DFT results

DFT (r2SCAN) run on monoclinic Pb2CdSeTe2 (C2/m) finished: calculated smallest direct gap = 0.867 eV
hybrid DFT (HSE06) run on CaAg2SnS4 (I-42m), (100) surface, 12.2 Å film finished: calculated smallest direct gap = 2.503 eV